First-principles data

TASK gives a 2D form of InSSb (Cm) (number of layers: 1) a calculated smallest valence-to-conduction band gap at the same k-point of 1.931 eV.

DFT-LDA gives Sb substituting for Si in FeAl3Si2 (Pbcn) (1 in 8) an energy of substitution of 0.91 eV.

HSE06 hybrid DFT predicts that a (100)-oriented surface of AuLaPdSn2 (P4/nmm) (9.2 Å thick) (remark: doubtful: it includes the strain energy of another functional's geometry) has a surface energy of 0.99 J/m^2.

HSE06 hybrid DFT gives a Br_{Se} center in a sheet of MoNbS3Se (substituted fraction x = 1/6) (remark: doubtful) a vacuum work function of 5.86 eV.

r2SCAN meta-GGA gives Al2CoO8Te (Cmmm) a formation energy from the elements of -2.01 eV per atom.

GGA-PBEsol predicts that a Ti_{V} center in GeVZr (I4/mmm) (substituted fraction x = 1/10) has a density of states N(E) averaged over approximately EF ± 0.4 eV of 0.645 states/eV per atom.

HSE06 hybrid DFT predicts that a (001)-oriented surface of MgPd2 (Pnma) (16.2 Å thick) (remark: doubtful: it includes the strain energy of another functional's geometry) has a surface energy of 1.44 J/m^2.

HSE06 hybrid DFT predicts that a (001)-oriented surface of Ge2Hf3Ni (Pnma) (10.2 Å thick) has a density of states N(E) averaged over approximately EF ± 0.2 eV of 0.417 states/eV per atom.

r2SCAN meta-GGA predicts that Pt substituting for Mg in MgCN2 (R-3m) (1 in 16) has an energy of substitution of 5.64 eV.

r2SCAN meta-GGA gives a neutral Ir-on-Nb antisite (site 1 of 2) in Nb2Mo4IrAl (Pm) (32-atom cell, from the pure elements) a defect formation enthalpy ΔHf of -0.21 eV.

rev-vdW-DF2 predicts that a thin (101)-oriented layer of PtRu2Sc3 (~12 Å thick ({310} of the parent cubic lattice), outermost Ru replaced by Rh) has a calculated bandgap energy of 0.00 eV.

HSE06 hybrid DFT gives a neutral O interstitial in KPO2F2 (Pnma) (24-atom cell, from the pure elements) a defect formation enthalpy ΔHf of 2.00 eV.

TM gives O4ScY (Cm) (remark: doubtful: it includes the strain energy of another functional's geometry) a formation energy from the elements of -3.04 eV per atom.

r2SCAN+rVV10 gives Te6W2Zr (P-31m) a formation energy from the elements of -0.23 eV per atom.

HSE12s predicts that a Pb_{i}^{0} center in O6PbSc2Zr (R3) (30-site supercell) has a calculated widest band gap in the vicinity of the Fermi level of 1.069 eV and a calculated E_LUMO − E_HOMO of 0.711 eV.

GGA-PBEsol gives LiPbRhTi (F-43m) a median energy of optical transitions of 2.353 eV.

HISS+SOC gives a (001)-oriented surface of BiGaO3 (P2_1/c) (11.3 Å thick) a calculated bandgap energy of 4.41 eV.

DFT-LDA gives a (100)-oriented surface of CaPt2ScTi (I-4m2) (8.7 Å thick) (remark: doubtful: it includes the strain energy of another functional's geometry) a surface energy of 1.47 J/m^2.

GGA-PBEsol gives an Au_{Bi}^{0} center in AuBi2Mg6 (P-62m) (27-atom simulation cell, with respect to the elemental phases) a defect formation enthalpy ΔHf of -0.26 eV.

r2SCAN meta-GGA gives ordered Nb0.5Ta1.5C (C2/m) a V/N of 13.9 Å^3/atom.

GGA-PBEsol gives AgBaGaMg (R3m) a c13 of 19.39 GPa, a c33 of 47.59 GPa, a c44 of 7.14 GPa, a Voigt-Reuss-Hill Poisson ratio ν_VRH of 0.326, a longitudinal acoustic velocity (polycrystalline average) of 3.282 km s⁻¹ and a transverse elastic wave velocity in the polycrystal of 1.668 km s⁻¹.

r2SCAN+SOC gives Ag2Al2La (Cmme) a density of states N(E) averaged over approximately EF ± 0.4 eV of 0.547 states/eV per atom.

r2SCAN meta-GGA gives a (001)-oriented surface of HfN5Ti2V2 (I4/mmm) (10.6 Å thick) a vacuum work function of 3.05 eV.

AM05 predicts that a Va_{S}^{0} center (next to 1 Hf, 1 Sn and 1 Zr) in HfS8Sn2Zr (C2/m) (24-atom simulation cell, with respect to the elemental phases) (remark: doubtful: it includes the strain energy of another functional's geometry) has a defect formation enthalpy ΔHf of 1.36 eV.